First-principles data

We ran harmonic transition-state theory on RPBE//rev-vdW-DF2 on the transfer of SiI2 from adsorbed cyclo[CH(SiI2)CHCHCHCH] to the Si-terminated (112) face of tetragonal MoSi2 to leave adsorbed Cp (remark: the surface itself rearranges; a pose with a barely broken bond is lower) and found that its log10 of the site-normalized backward rate constant in s⁻¹ at unit coverages, 300 °C is 6.5.
When Ni(PF3)4 adsorbed on (110)-oriented, Al/Ni-terminated NiAl after prior adsorption of 4.9 Al(CH3) per nm² (lateral cell area: 1.64 nm²) is calculated with optB88-vdW//rev-vdW-DF2 (remark: the same calculation in rev-vdW-DF2 missed its lab check on clean surfaces), the binding energy to the surface (negative if bound) is -0.96 eV and the shift in adsorption energy vs. the clean surface (positive if weaker) is -0.32 eV.
When CuAl2-type In2Ag is calculated with LAK (remark: not checked against measurements), the SF, summed over both spins is 32.1 Å⁻², the mean Fermi velocity vF is 13.5 ×10⁵ m/s and the N(EF) is 0.358 states/(eV atom).
When monoclinic Ga7Co2Mg3 (C2/c) (crystal structure from r2SCAN, cell edges a, c, b in order of increasing length) is calculated with PBEsol, the ratio λ/⟨σ⟩ of mean free path to direction-averaged conductivity (constant λ) is 20.3 ×10⁻¹⁶ Ω m².